Simulation summary

the reaction CH3CH2OH* → CH3CHOH* + H* on Mo(110) precovered with 5.3 Br per nm², 1.12 nm² cell | harmonic transition-state theory on optB88-vdW//rev-vdW-DF2 (remark: the same calculation in rev-vdW-DF2 missed its lab check on clean surfaces' barriers; the layer rearranges into a higher form than its reference, and a lower one may exist; the barrier may be too high, as the path starts above the reactants' lowest state) | log10 of the forward rate constant in s⁻¹ at 200 °C: 3.0 | log10 of the forward rate constant in s⁻¹ at 300 °C: 4.5 | log10 of the forward rate constant in s⁻¹ at 400 °C: 5.5 | log10(k_rev/s⁻¹) at 300 °C, per site at unit coverages: 6.3